DFT results

Q: What does DFT-PBEsol give for Ni2CoRu in Imm2, #44?
A: The net spin moment is 0.78 μB/atom.

Task: estimate the DFT (LDA) result for Heusler AlCo2Ti in Fm-3m, #225 (+2% uniaxial strain along [001]).
Answer: net spin moment 0.00 μB/atom
Experimentally, unstrained AlCo2Ti (L2_1, Fm-3m) has a saturation moment per atom of 0.175 μB.

Q: What does r2SCAN+rVV10 give for WReTe4 in P-3m1, #164?
A: The net spin moment is 0.16 μB/atom.

Q: What does hybrid DFT (HSE06) give for Mn2CaK2Te4 in Cm, #8?
A: The net spin moment is 0.00 μB/atom.

Q: What does hybrid DFT (HSE06) give for GdSiO in C2/m, #12?
A: The net spin moment is 0.00 μB/atom.

Q: What does WC give for AuNi5 in P4/mmm, #123?
A: The net spin moment is 0.47 μB/atom.

Task: estimate the hybrid DFT (HSE06) result for cesium hexafluoromanganate(IV) in P-3m1, #164 (+1% biaxial strain in the (0001) plane).
Answer: net spin moment 0.33 μB/atom

Q: What does optB86b-vdW+U give for C10H24N2NiO6 in C2, #5 (at 1 GPa)?
A: The net spin moment is 0.05 μB/atom.